Calculated properties

| compound | space group | system | method | remark | surface energy γ [J m⁻²] |
|---|---|---|---|---|---|
| orthorhombic Zr2Ga3(331) surface | Fdd2 | - | r²SCAN | - | 1.72 |
| L12 YAl3 | Pm-3m | (221) surface | r²SCAN | - | 1.14 |
| tetragonal YFe2Si2(116) surface | I4/mmm | - | r²SCAN | - | 1.81 |
| rhombohedral Ga3O3(PO4) | R3m | (01-11)-oriented surface | r²SCAN | - | 1.47 |
| orthorhombic CaCu6Ge2(021) surface | Cmcm | - | r²SCAN | - | 1.11 |
| hexagonal NaBaHg6(10-10) surface | P-6m2 | - | r²SCAN | - | 0.32 |
| rhombohedral Nb5Al2C3(01-18) surface | R-3m | - | r²SCAN | - | 2.36 |
| pyrochlore La2Hf2O7(331) surface | - | - | r²SCAN | - | 1.33 |
| Cu5Ag4 | I4/mmm | (001) surface | r²SCAN | - | 1.02 |
| tetragonal Nb2V(101) surface | I4/mmm | - | r²SCAN | - | 2.37 |
| Ca2MgNi16 | R3m | (01-12) surface | r²SCAN | - | 1.82 |
| tetragonal PbBi2Nb2O9(103) surface | - | - | r²SCAN | perhaps lowered by a distortion | 0.76 |
| cubic Hf6Zn6N(100) surface | Fd-3m | - | r²SCAN | - | 1.92 |
| orthorhombic ZrFe4Si2(211) surface | Pnnm | - | r²SCAN | - | 2.14 |
| ZrCuSi2 | P4/nmm | (102) surface | r²SCAN | - | 1.72 |
| hexagonal Hf4GaC2(0001) surface | P6_3/mmc | - | r²SCAN | - | 1.91 |